Within r2SCAN+rVV10, from the Fermi surface, InSn<sub>2</sub>S<sub>4</sub> (space group #12) is found to have a mean plasma frequency of 2.37 eV.
alumotantite (aluminum orthotantalate) (temperature: 300, mass of: Ta, mass: 27.0) was studied in Boltzmann equation in r2SCAN, with Ta's mass set to 27, where its share of the lattice thermal conductivity that is tunnelling between modes at 300 K by the Boltzmann equation in r2SCAN, with one element's mass changed equals 6.78 %, its share of the heat-carrying phonons' scattering that is by four-phonon collisions at 300 K by the Boltzmann equation in r2SCAN, with one element's mass changed equals 3.2 %, its free path beyond which half of the heat is carried at 300 K by the Boltzmann equation in r2SCAN, with one element's mass changed equals 33.5 nm, its lattice thermal conductivity along a at 300 K by the Boltzmann equation in r2SCAN, with one element's mass changed equals 16.66 W/(m K), its lattice thermal conductivity along b at 300 K by the Boltzmann equation in r2SCAN, with one element's mass changed equals 12.77 W/(m K) and its lattice thermal conductivity along c at 300 K by the Boltzmann equation in r2SCAN, with one element's mass changed equals 19.28 W/(m K).
Ta2Mo2O11 (space group R-3m) was studied in Meep, on r2SCAN+rVV10 with the gap of HSE06, where its efficiency of a flat lens's zone at 633 nm equals 33 %.
Within r2SCAN meta-GGA, PbFCl-type lanthanum fluoroselenide(0 0 1) surface is found to have a surface energy of 0.45 J/m2.
Zn<sub>2</sub>InCr<sub>3</sub>S<sub>8</sub> (space group #166) was studied in HSE06, on the structure from r2SCAN, of the electrons alone, at long wavelengths, where its birefringence equals 0.073 and its refractive index equals 2.670.
Ga3BO6 (space group Pnma) was studied in r2SCAN meta-GGA, where its density equals 5.72 g/cm³, its energy above competing phases equals 24 meV/atom and its cohesive energy equals 5.37 eV/atom.
Within optB86b-vdW, HgBiP (space group P3m1) is found to have an energy of formation of 0.12 eV/atom.
Within Boltzmann equation in r2SCAN, with Pt's mass set to 59, CoPtF6 (space group R-3) (temperature: 300, mass of: Pt, mass: 59.0) (remark: without scattering by spins) is found to have a mean lattice thermal conductivity at 300 K by the Boltzmann equation in r2SCAN, with one element's mass changed of 10.25 W/(m K), a lattice thermal conductivity in its best direction at 300 K by the Boltzmann equation in r2SCAN, with one element's mass changed of 13.43 W/(m K), a lattice thermal conductivity in its worst direction at 300 K by the Boltzmann equation in r2SCAN, with one element's mass changed of 8.66 W/(m K), a ratio of the best direction's lattice thermal conductivity to the worst's at 300 K by the Boltzmann equation in r2SCAN, with one element's mass changed of 1.55, a mean lattice thermal conductivity with one isotope of each element at 300 K by the Boltzmann equation in r2SCAN, with one element's mass changed of 10.25 W/(m K) and a lattice thermal conductivity along a at 300 K by the Boltzmann equation in r2SCAN, with one element's mass changed of 8.66 W/(m K).